First-principles data

r²SCAN+rVV10 predicts that the ligand transfer F* + SiCl3(CH3) → Cl* + SiFCl2(CH3), which hands Cl to a top Zr atom (originally bonded to 6 F) on β-ZrF4(100) (1.54 nm² cell) has a Bader charge of the reacting Zr atom at the transition state of 2.86 e, a Bader charge of the reacting F atom at the transition state of -0.81 e, a Bader charge of the reacting Si atom at the transition state of 2.96 e and a Bader charge of the reacting Cl atom at the transition state of -0.65 e.